Computed values

r2SCAN+rVV10 gives AlN(0001), with NH2 on three in four of the top Al atoms and NH3 on the rest, after adsorbing 8.0 HCl per nm² (1.00 nm² cell) (remark: the polar slab has an unscreened field) a number of severed backbonds in the slab cell of 0.
r2SCAN+rVV10 gives hydroxylated α-Al$_{2}$O$_{3}$(0001) with 15.3 bridge-bonded OH per nm², in which 10.2 OH per nm² have been substituted by Br (1.37 nm² cell) (remark: a rebuilt layer, which a real surface needn't reach) a number of severed backbonds in the slab cell of 13.
r2SCAN+rVV10 gives the surface obtained from bare monoclinic WO$_{3}$(001) by removing 2.8 O per nm² and filling the vacated sites with S (1.08 nm² cell) a number of severed backbonds in the slab cell of 0.
r2SCAN+rVV10 gives initially bare rutile SnO2(110), after adsorbing 2.3 HBr per nm² (1.29 nm² cell) (remark: sensitive to the slab's thickness) a number of severed backbonds in the slab cell of 0.
r2SCAN+rVV10 gives gold (111) surface, bare before adsorption, with 4.6 × 10¹⁴ O atoms/cm² adsorbed (0.87 nm² cell) (remark: a rebuilt layer, which a real surface needn't reach) a number of severed backbonds in the slab cell of 3.
r2SCAN+rVV10 gives the clean (2×2) adatom-reconstructed Si(111) surface, with rest atoms, after uptake of 2.6 Cl atoms/nm² (1.53 nm² cell) (remark: a rebuilt layer, which a real surface needn't reach) a number of severed backbonds in the slab cell of 6.
r2SCAN+rVV10 predicts that GaN(0001) at 3 F per 4 top-layer Ga, in which 1.0 N atoms per nm² have each been replaced by 3 F (1.05 nm² cell) (remark: a rebuilt layer, which a real surface needn't reach; the polar slab has an unscreened field) has a number of severed backbonds in the slab cell of 1.
r2SCAN+rVV10 predicts that initially clean m-ZrO$_{2}$($\bar{1}$11) with an adsorbed HCl density of 3.0 × 10¹⁴ cm⁻² (1.33 nm² cell) (remark: a rebuilt layer, which a real surface needn't reach) has a number of severed backbonds in the slab cell of 2.
r2SCAN+rVV10 gives silver (100) surface, bare before adsorption, with 24.1 × 10¹⁴ O atoms/cm² adsorbed (1.33 nm² cell) (remark: a rebuilt layer, which a real surface needn't reach; the slab may be too thin) a number of severed backbonds in the slab cell of 116.
r2SCAN+rVV10 gives reconstructed NH$_{2}$-bearing α-cristobalite SiO$_{2}$(101) with F in place of 2.5 NH$_{2}$ per nm² (1.63 nm² cell) (remark: the surface is metastable, as it has a lower form) a number of severed backbonds in the slab cell of 0.
r2SCAN+rVV10 gives reconstructed hydroxylated tetragonal SrTiO$_{3}$(001) with SrO termination, μ2-OH bridging two Sr plus lattice OH, after substitution of 5.0 OH/nm² by F (1.21 nm² cell) a number of severed backbonds in the slab cell of 0.
r2SCAN+rVV10 predicts that HCl-exposed β-Si$_{3}$N$_{4}$(0001) with 6.0 OH/nm² and 6.0 NH/nm², after 5.3 HCl/nm² had adsorbed (1.50 nm² cell) (remark: a rebuilt layer, which a real surface needn't reach; the starting surface has a lower form) has a number of severed backbonds in the slab cell of 4.
r2SCAN+rVV10 predicts that hexagonal La$_{2}$O$_{3}$(0001) with 11.6 HBr nm⁻² adsorbed on the initially clean surface (1.20 nm² cell) (remark: a rebuilt layer, which a real surface needn't reach) has a number of severed backbonds in the slab cell of 34.
r2SCAN+rVV10 predicts that anatase TiO$_{2}$(001) after O-to-Br exchange of 7.0 O atoms/nm² (2 Br per O removed), starting from the clean surface (1.28 nm² cell) (remark: a rebuilt layer, which a real surface needn't reach; the starting surface has a lower form) has a number of severed backbonds in the slab cell of 2.
r2SCAN+rVV10 predicts that (111)-oriented bixbyite-phase In$_{2}$O$_{3}$ with HBr adsorbed on its previously bare surface at an areal density of 5.1 nm⁻² (1.78 nm² cell) (remark: a rebuilt layer, which a real surface needn't reach) has a number of severed backbonds in the slab cell of 10.
r2SCAN+rVV10 predicts that Br/InP(110) with 4.1 Br atoms nm⁻² adsorbed on the originally clean surface (1.47 nm² cell) (remark: a rebuilt layer, which a real surface needn't reach) has a number of severed backbonds in the slab cell of 3.
r2SCAN+rVV10 gives diamond(100)-(2×1), with one H on each dimer atom, after adsorbing 15.8 O per nm² (1.01 nm² cell) a number of severed backbonds in the slab cell of 0.